Computed values

compound & space group & system & functional & V/N [A^3/atom] \\
\hline
CaPb2 & R-3m & - & DFT-LDA & 31.9 \\
Bi$_{3}$S$_{4}$ & R$\bar{3}$m, no. 166 & +0.8% equibiaxial strain in (0001) & r2SCAN+D3(BJ) & 26.3 \\
C4H24F12N12Zr2 & P-1 & - & PET-MAD-S 1.6 (machine-learned potential) & 10.5 \\
CaCdPH & P6$_{3}$mc, no. 186 & +2% equibiaxial strain in (0001) & PET-OMat-S (machine-learned potential) & 19.7 \\